Calculated properties

At the r²SCAN0 level, orthorhombic YFO (remark: in its own antiferromagnetic order) shows a total magnetic moment per atom of 0.00 μB per atom.

According to vdW-DF3-opt2, Nb3Au (Pm-3n) has a total magnetic moment per atom of 0.00 μB per atom.